First-principles data

Within r2SCAN, Sr2NiMnO5 (space group P4/mmm) is found to have a total magnetic moment per atom of 0.0 μB/atom.